We ran r2SCAN+rVV10 on the reaction Ta-O + H2S → Ta-SH + H-O of one molecule with one Ta-O bond in amorphous-phase Ta2O5 (after reaction at one 2.01 Å bond chosen for a low-lying TS, a site with 5 O neighbors on the attacked Ta and 3 Ta on the leaving O, at 100° and 141° to the bond) (remark: a learned potential made the glass; the attacked bond doesn't fully break; the product is barely a minimum) and found that its distance of the departing oxygen atom from the attacked tantalum atom is 2.27 Å, its distance between the attacked Ta and the S of the molecule is 2.53 Å, its separation between the incoming molecule's S and the transferred H is 1.76 Å and its O(leaving)–H(transferred) distance is 1.06 Å.
We ran harmonic transition-state theory on optB88-vdW//rev-vdW-DF2 on the reaction Ru(dmpd)2* + O* → Ru(CH3C(CH)CHC(CH2)CH3)(dmpd)* + OH* on Ru(10-15) precovered with 5.9 O per nm² (1.69 nm² cell, dmpd: 2,4-dimethylpentadienyl) (remark: the same calculation in rev-vdW-DF2 missed its lab check on clean surfaces' barriers; the layer rearranges into a higher form than its reference, and a lower one may exist; the search may have missed a lower arrangement of the layer; may be too fast, as any rise to the separated fragments isn't counted) and found that its log10(kf/s⁻¹) at 200 °C, per site at unit coverages is -4.4, its log10(kf/s⁻¹) at 300 °C, per site at unit coverages is -1.3 and its log10(kf/s⁻¹) at 400 °C, per site at unit coverages is 0.8.
When an N atom (bonded to 1 Si at 1.79 Å and 3 Ga at 1.98 to 2.03 Å; bonded to the added Si; 1.5 Å into the GaN from the interface at the Ga face (0001) of GaN) at a Ga dangling bond (backed by three N) with Si in place of the Ga (charge +1; spin moment 1 μB; 1.0 Å into the GaN from the interface at the Ga face (0001) of GaN) in a stack of Al2SiO5/GaN(0001) interface is calculated with HSE06 ΔSCF (remark: atoms' shifts narrowly missed their lab check; one small model of the interface; the mean of any spin-split line), the EB(N 1s) − ⟨EB⟩(N 1s inside defect-free GaN) is 1.15 eV.
We ran DFT (r2SCAN) on an O atom (bonded to 1 In and 3 Zn; 2.78 Å from the defect) at interstitial H (charge +1; as a hydroxyl; nearest metals Zn at 2.4 Å, Zn at 2.5 Å, Zn at 2.5 Å, In at 2.6 Å and In at 2.7 Å) in a-InGaZnO (In:Ga:Zn = 5:1:3) (remark: not checked against measurements; a learned potential made the glass; the structure isn't a minimum in HSE06; includes a lasting rearrangement of the glass; without the cell's charged background, about 0.2 eV higher per unit of positive charge; with the core hole its sign may differ) and found that its initial-state contribution to the O 1s binding energy shift from the average over O atoms in the defect-free film is 0.25 eV and its O 1s BE shift (initial state only, same atom, defective minus pristine) is 0.41 eV.
We ran hybrid DFT (HSE06) on Mn on Hf's site in HfSiO4 (I41/amd) (charge +2, spin 5/2, about Cs symmetry, nucleus: Si with 4 O at 1.60 to 1.66 Å, 2.64 Å from the atom with the most spin) (remark: the isotropic part lacks core polarization) and found that its ²⁹Si A-tensor principal component of least magnitude is -3.04 MHz, its median-magnitude eigenvalue of A(²⁹Si) is -3.23 MHz and its silicon-29 hyperfine interaction along the principal axis of strongest coupling is -5.20 MHz.
We ran DFT (r2SCAN) on an O atom (bonded to 3 Ga; 3.70 Å from the defect) at interstitial H (charge -1; as a hydroxyl; nearest metals Ga at 2.3 Å, Ga at 2.5 Å, Ga at 2.6 Å, Ga at 2.7 Å and Ga at 2.7 Å) in amorphous InGaO_x (In/Ga = 1/5) (remark: not checked against measurements; a learned potential made the glass; metals trap two of the electrons, and in HSE06 such forms are almost never as stable as charge +1; includes a lasting rearrangement of the glass; without the cell's charged background, about 0.2 eV higher per unit of positive charge; with the core hole its sign may differ) and found that its initial-state contribution to the O 1s binding energy shift from the average over O atoms in the defect-free film is 0.41 eV and its O 1s BE shift (initial state only, same atom, defective minus pristine) is -0.22 eV.
We ran r2SCAN ΔSCF on r2SCAN+rVV10 geometries on a surface Si atom (bonded to 2 Si and 3 Ti, and to C of the adsorbate; level with the adsorbate-free surface's top heavy atom) beside intact adsorbed COS on bare C54-TiSi2(001) (coverage 0.64 per nm²) (remark: its lab check passed, but had no case like this; the thin slab distorts; the surface is metastable, as it has a lower form; partly dissociated, with a bond stretched by over 18%) and found that its Si 2p3/2 core-level binding energy relative to EF (calibrated against one experimental peak) is 99.39 eV, its Si 2p3/2 binding energy shift relative to the substrate peak is 0.42 eV, its initial-state component of the Si 2p3/2 binding energy shift with respect to the substrate line is 0.41 eV and its screening component of the substrate-referenced silicon 2p3/2 binding-energy shift is 0.01 eV.
We ran HSE06+rVV10 on r2SCAN+rVV10 geometries on one Nb atom on free-standing monolayer 1H-MoS2 with O in place of both S atoms of one column (where it lands, in a periodic sheet of 81 atoms) and found that its ε_HOMO relative to E_vac on the atom's side is -4.75 eV and its E_LUMO − E_vac (atom side) is -4.04 eV.